At the HSE06 level, the (Oᵢ + V_{Si}) complex in diamond cubic Si (Fd3̄m) (charge -1, spin 1/2, about C2v symmetry, nucleus: Si with 4 Si at 2.36 to 2.37 Å, 3.97 Å from the atom with the most spin, mean of 2 alike) (remark: rough, as it's sensitive to the k-mesh; the isotropic part lacks core polarization) shows a smallest-magnitude principal value of the ²⁹Si hyperfine tensor of -17.1 MHz, a ²⁹Si hyperfine parameter A2 (principal values ordered by magnitude) of -18.0 MHz and a ²⁹Si principal hyperfine coupling constant of largest magnitude of -26.8 MHz.